When copper aluminum bromide (CuAlBr4) [I-4] (fixed CuGaBr4 cell) is calculated with AM05, the bulk elastic modulus is 7 GPa. When zirconium tungsten sulfide (ZrWS4) [P2/m] is calculated with r2SCAN+D3(BJ), the bulk elastic modulus is 46 GPa. We ran SevenNet-l3i5 (machine-learned potential) on In4CO4 [Cmc21] and found that its bulk elastic modulus is 68 GPa. When ruthenium palladium silicide (RuPd2Si4) [R-3m] is calculated with MACE-MPA-0 (machine-learned potential), the bulk elastic modulus is 148 GPa. We ran DFT-PBEsol on RbLiTeBr4Cl2 [C2] and found that its bulk elastic modulus is 12 GPa. When La3RuPb intermetallic [Pm-3m] (fixed La3RuSn cell) is calculated with PET-OMAD-S (machine-learned potential), the bulk elastic modulus is 53 GPa. We ran PET-MAD-S 1.6 (machine-learned potential) on FrLiHgTe2 [I-4m2] and found that its bulk elastic modulus is 21 GPa. When tin selenide (Sn2Se) [P63/mmc] is calculated with DFT-PBEsol, the bulk elastic modulus is 51 GPa. We ran DFT-r2SCAN on Ni9ZnBi2 intermetallic [P4/mmm] (fixed Ni9ZnSb2 cell) and found that its bulk elastic modulus is 217 GPa. When magnesium zinc germanide (MgZnGe) [P63/mmc] is calculated with DFT-r2SCAN, the bulk elastic modulus is 62 GPa. We ran rigid-ion Morse (force field) on lithium cobalt iron oxide (LiCoFeO3) [C2] (remark: doubtful) and found that its bulk elastic modulus is 180 GPa. We ran PET-OMAD-S (machine-learned potential) on TiCuAg intermetallic [P6/mmm] and found that its bulk elastic modulus is 132 GPa. When CaCu2Al intermetallic [R-3m] is calculated with DFT-HSE06, the bulk elastic modulus is 55 GPa. When Sr2TeI2 [R-3m] is calculated with DFT (LDA), the bulk elastic modulus is 23 GPa. When Cd2Mg4S3Se3 [P3m1] is calculated with DFT-r2SCAN, the bulk elastic modulus is 55 GPa. We ran DFT-PBEsol on NbRh2Co intermetallic [Ama2] and found that its bulk elastic modulus is 274 GPa. We ran PET-OMat-S (machine-learned potential) on Cr6InSi [Pm-3] and found that its bulk elastic modulus is 182 GPa. When nickel selenide (NiSe) [Cmcm] is calculated with MACE-MPA-0 (machine-learned potential), the bulk elastic modulus is 113 GPa. When strontium lutetium iron oxide (Sr2LuFeO6) [Fm-3m] is calculated with DFT-HSE06, the bulk elastic modulus is 154 GPa. When Na2ZrTeO6 [R-3] is calculated with DFT-PBEsol, the bulk elastic modulus is 137 GPa. When Ta7Co intermetallic [Im-3m] is calculated with DFT-HSE06, the bulk elastic modulus is 205 GPa. When Cu2HgSiSe4 [I-42m] is calculated with DFT-PBEsol, the bulk elastic modulus is 69 GPa. When Ru2NiSn [P4/mmm] is calculated with DFT (LDA), the bulk elastic modulus is 250 GPa. We ran DFT-r2SCAN on Ba2AlO3Br [P4/nmm] and found that its bulk elastic modulus is 40 GPa.